Q: What does r2SCAN+rVV10 give for a C atom (in C3H8AlO2; bonded to H, O and 2 C) of the adsorbed product of the step O-AlMe(OiPr)* + H2O → O-Al(OH)(OiPr)* + CH4 (earlier: AlMe2(OiPr) monomer binds at O-H and loses Me as CH4) on α-cristobalite SiO2(101) with 4.9 single silanols per nm² (coverage 0.61 per nm²) (remark: the product may have lower forms)?
A: The carbon–hydrogen bond length is 1.10 Å, the carbon–oxygen bond length is 1.44 Å, the length of the C–C bond is 1.52 Å and the vertical position with respect to the top non-H surface atom prior to adsorption is 2.2 Å.